First-principles data

compound & symmetry & system & functional & remark & result \\
\hline
Ca$_2$AlO$_4$ & I4/mmm & neutral vacant Al site, supercell of 35 atoms & DFT-r2SCAN & - & density of states within about 0.4 eV of the Fermi level 0.657 states/eV per atom \\
SrCa2YSe4 & P2/m & - & HSEsol & - & density of states within about 0.4 eV of the Fermi level 0.243 states/eV per atom \\
PtPbAsO$_6$ & P312 & neutral As self-interstitial, supercell of 27 atoms & HSEsol & - & density of states within about 0.4 eV of the Fermi level 0.000 states/eV per atom \\
Ca2Ni3ZnSi4 & C222 & Pt substituting for Ni (4-fold site), 1 in 9 & DFT-HSE06 & - & density of states within about 0.4 eV of the Fermi level 0.324 states/eV per atom \\
Nb$_2$C & P$\bar{3}$m1 & In atom occupying a Nb lattice site, 1/18 substitution & r2SCAN+D3(BJ) & - & density of states within about 0.4 eV of the Fermi level 0.399 states/eV per atom \\
δ-Sb$_2$Te & - & Sc atom occupying a Sb lattice site (site 1 of 3), 1/24 substitution & r2SCAN+D3(BJ)-ATM & doubtful & density of states within about 0.4 eV of the Fermi level 0.236 states/eV per atom \\
CoNi$_3$Cu$_2$ & P$\bar{3}$m1 & - & DFT-HSE06 & - & density of states within about 0.4 eV of the Fermi level 0.333 states/eV per atom; spin polarisation near the Fermi level -32.50 %; largest spin moment on one atom 2.222 μB \\
Sc$_4$PdAu$_2$Ga & R$\bar{3}$m & neutral antisite Pd on the Sc sublattice (14-fold site), supercell of 32 atoms & DFT-HSE06 & - & density of states within about 0.4 eV of the Fermi level 0.465 states/eV per atom \\
Ti$_7$NbMo$_2$Ni$_2$ & I4mm & - & DFT-HSE06 & - & density of states within about 0.4 eV of the Fermi level 0.946 states/eV per atom; energy of mixing from Ti4MoNi and Nb4MoNi in the P4/mmm structure 7.943 meV/atom \\
Mg$_2$Ir$_5$AlB$_2$ & P4/mbm & - & vdW-DF2 & - & density of states within about 0.4 eV of the Fermi level 0.281 states/eV per atom \\
Co$_2$Pt$_4$AuCu & P4mm & Fe atom occupying a Co lattice site (site 2 of 2), x_Fe = 25% & DFT (LDA) & - & density of states within about 0.4 eV of the Fermi level 0.990 states/eV per atom; spin polarisation near the Fermi level -26.38 %; net spin moment of the cell 10.29 μB; largest spin moment on one atom 2.848 μB \\
NbVRu$_2$ & P4/mmm & neutral antisite Ru on the vanadium sublattice, supercell of 32 atoms & DFT-PBEsol & - & density of states within about 0.4 eV of the Fermi level 1.004 states/eV per atom \\